First-principles data

Within HISS, intermetallic HfAu2In in Fm-3m is found to have a density of states within about 0.2 eV of the Fermi energy of 0.241 states/eV per atom.

Within DFT (PBEsol), intermetallic Ti3Zn2In in Cmmm is found to have a density of states within about 0.2 eV of the Fermi energy of 1.030 states/eV per atom, an isotropic shear modulus μ (Hill approximation) of 50.07 GPa, a polycrystalline Young's modulus (Hill) of 131.3 GPa, a largest local spin magnetic moment μ_spin of 0.076 μ_B, a ν_VRH of 0.311 and a longitudinal wave velocity of the polycrystalline aggregate of 5.218 km s⁻¹.

Within DFT (PBEsol), hafnium niobium nitride (HfNbN) in Cmmm is found to have a density of states within about 0.2 eV of the Fermi energy of 0.540 states/eV per atom, a Drude ħω_p (rms average over x, y and z) of 4.674 eV and a directionally averaged resistivity–mean free path product of 11.29 10⁻¹⁶ Ω m².

Within DFT (LDA), intermetallic YTi2Ru3 in P4/mmm is found to have a density of states within about 0.2 eV of the Fermi energy of 0.350 states/eV per atom.

Within LAK, ZrTaV2Ge2 in P4mm is found to have a density of states within about 0.2 eV of the Fermi energy of 0.361 states/eV per atom.

Within hybrid DFT (HSE06), HfNb3Ga2N2 in P3m1 is found to have a density of states within about 0.2 eV of the Fermi energy of 0.418 states/eV per atom.

inverse Heusler Fe2CoSi in F-43m (+0.75% biaxial strain in the (001) plane) was studied in SCAN, where its density of states within about 0.2 eV of the Fermi energy equals 0.333 states/eV per atom, its average Fermi velocity equals 4.699 10⁵ m/s, its spin polarisation of the electronic states near the Fermi level equals 66.20 % and its largest local spin magnetic moment μ_spin equals 2.782 μ_B.

intermetallic Ti2Co in I4/mcm (at the lattice parameters of Zr2Co) was studied in TPSS, where its density of states within about 0.2 eV of the Fermi energy equals 1.373 states/eV per atom.

intermetallic Pt3Cd in Pm-3m (+1.6% (001) biaxial strain, out-of-plane dimension fixed) was studied in DFT (r2SCAN), where its density of states within about 0.2 eV of the Fermi energy equals 0.925 states/eV per atom, its average Fermi velocity equals 4.327 10⁵ m/s, its strain energy per atom equals 10.92 meV per atom and its average in-plane stress (σxx + σyy)/2 (tensile > 0) equals 6.452 GPa.

Within DFT (r2SCAN), L10 AuCu in P4/mmm (+1% strain applied along the [100] axis) is found to have a density of states within about 0.2 eV of the Fermi energy of 0.277 states/eV per atom, an average Fermi velocity of 10.05 10⁵ m/s and an axial stress under uniaxial loading (tensile positive) of 0.382 GPa.

intermetallic BaCuAl2 in R-3m was studied in DFT (LDA), where its density of states within about 0.2 eV of the Fermi energy equals 0.788 states/eV per atom and its average Fermi velocity equals 4.177 10⁵ m/s.

intermetallic CaCu in Cmcm (at the lattice parameters of SrCu) was studied in DFT (PBEsol), where its density of states within about 0.2 eV of the Fermi energy equals 0.558 states/eV per atom, its average Fermi velocity equals 5.386 10⁵ m/s, its Drude ħω_p (rms average over x, y and z) equals 4.626 eV and its directionally averaged resistivity–mean free path product equals 15.35 10⁻¹⁶ Ω m².